- Cr2PdSe6 in P-31m, at 2 GPa: HSE06 total magnetic moment per atom 0.56 μB/atom
- tetragonal Ge2MnPdSr in I-4m2: SCAN total magnetic moment per atom 0.69 μB/atom
- rhombohedral Cl6MnNa2Zn in R3: DD-r2SCANH total magnetic moment per atom 0.50 μB/atom
- tetragonal Fe2S6Te in P42/mnm, at 10 GPa: AM05 total magnetic moment per atom 0.31 μB/atom
- tetragonal Au2Ti in I4/mmm, +0.75% equibiaxial strain in (110): PBEsol total magnetic moment per atom 0.11 μB/atom
- orthorhombic CoMnPtV in Pmmm: r2SCAN (remark: doubtful) total magnetic moment per atom 0.70 μB/atom
- CoPdNi3 in Imm2, +2.4% uniaxial strain along [001], other dimensions held: PBEsol total magnetic moment per atom 0.81 μB/atom
- monoclinic Cl6GeMn2 in C2/m: HSE06 total magnetic moment per atom 1.11 μB/atom